Simulation summary

orthorhombic NaCuUSe$_{3}$ in Cmcm, #63 | r2SCAN | calculated bandgap 0.38 eV